| formula | space group | method | volume per atom [Å³/atom] |
|---|---|---|---|
| cubic SrNbOsGa | F-43m | DFT-LDA | 17.4 |
| orthorhombic NiCuGa | Amm2 | AM05 | 13.8 |